Simulation summary

AlCo2Zr [I4/mmm] by r²SCAN+rVV10 → average volume per atom 13.7 A^3/atom